Computed values

## triclinic In2Ga7AlAs10 (space group P1), H interstitial (H_i)
r2SCAN+rVV10, against HSE06's band edges results
donor CTL below the CB minimum: 0.73 eV
acceptor ionization energy: 0.59 eV
energy separation between the deepest defect level and the nearest band edge: 0.59 eV
formation energy of H_i⁺ at the VBM: 1.44 eV

## triclinic MgNiPt4Zn4(201) slab (space group P-1), slab: large
DFT (r2SCAN) results
r²SCAN ΔE_ads(H): -0.66 eV
r²SCAN ΔE_ads(S): -1.84 eV
difference in adsorption energies (H minus S) at the r²SCAN level: 1.18 eV

## monoclinic LaPtAuSn2(11-1) slab (space group P2_1/m)
DFT (r2SCAN) results
remark: perhaps lowered by a distortion
surface energy per unit area: 0.97 J m-2

## orthorhombic RuSi(001) slab (space group Pnma)
DFT (r2SCAN) results
E_vac − EF: 4.45 eV

## PaIr3 (space group Pm-3m), (110) surface
DFT (r2SCAN) results
surface energy per unit area: 2.56 J m-2

## Cu4Be (space group I4/m), (110) surface
the study of adsorption in BEEF-vdW (on RPBE's structures) results
BEEF-vdW ensemble spread in ΔE_ads(OH): 0.19 eV
BEEF-vdW ensemble uncertainty in the Cl adsorption energy: 0.14 eV
σ_BEEF-vdW(ΔE_ads(Cl) − ΔE_ads(OH)): 0.13 eV

## Ti3Cd2B4 (space group P-3m1)
DFT (r2SCAN) results
ρ: 6.22 g cm⁻³
energy relative to competing phases: 18 meV per atom
crystal binding energy relative to isolated atoms: 5.30 eV per atom
Fermi-level density of states: 0.23 per eV per atom

## orthorhombic ScPt4In (space group Amm2)
DFT (r2SCAN) results
net magnetic moment μ: 0.00 μB/atom

## triclinic Zr6RuO(001) slab (space group P-1)
DFT (r2SCAN) results
surface energy per unit area: 1.78 J m-2

## orthorhombic Tl11Sr12AuBr24Cl12 (space group Imm2)
r2SCAN+rVV10 results
K0: 23 GPa

## TaW3 (space group C2/m)
DFT (PBEsol) results
net magnetic moment μ: 0.00 μB/atom

## tetragonal CeSmN2 (space group I4_1/amd)
DFT (r2SCAN) results
G: 95 GPa
Young's modulus (Y): 233 GPa

## orthorhombic MgSi2B12 (space group Imma)
DFT (r2SCAN) results
K0: 174 GPa

## monoclinic Lu5Bi3S12 (space group C2)
r2SCAN+rVV10 results
ρ: 6.22 g cm⁻³
energy relative to competing phases: 37 meV per atom
crystal binding energy relative to isolated atoms: 4.97 eV per atom

## tetragonal CsSc4Ir12Zn2Sn2 (space group P4/mmm)
DFT (r2SCAN) results
heat of formation: -0.54 eV per atom

## Ca3Mg3Te2O12 (space group Ia-3d)
r2SCAN+rVV10 results
G: 65 GPa
Young's modulus (Y): 164 GPa

## CuNi14CoTh16N32 (space group I4/m)
DFT (r2SCAN) results
remark: the magnetic order is undecided
largest atom-resolved magnetic moment: 1.38 μ_B
magnetisation μ0M: 0.03 T
absolute value of the spin polarization at EF: 36 %
energy of the lowest non-ferromagnetic order relative to the ferromagnetic state: -3 meV per magnetic atom

## rhombohedral PbMg2ZrO6 (space group R3)
DFT (r2SCAN) results
K0: 146 GPa

## tetragonal Ta6NbPdS (space group P4/nmm)
rev-vdW-DF2 results
ρ: 14.15 g cm⁻³
energy relative to competing phases: 30 meV per atom
Fermi-level density of states: 0.75 per eV per atom

## tetragonal SrScSbS (space group P4/nmm)
DFT (r2SCAN) results
heat of formation: -1.74 eV per atom

## Ti2BN (space group R-3m), (0001) surface
DFT (r2SCAN) results
surface energy per unit area: 2.56 J m-2

## orthorhombic NbSi (space group Pnma)
DFT (r2SCAN) results
net magnetic moment μ: 0.00 μB/atom

## tetragonal K2Nb4WO9 (space group P4mm)
DFT (r2SCAN) results
calculated bandgap energy: 0.00 eV

## tetragonal SrY2Ga2O5S2 (space group I4/mmm)
hybrid DFT (HSE06) results
calculated bandgap energy: 3.46 eV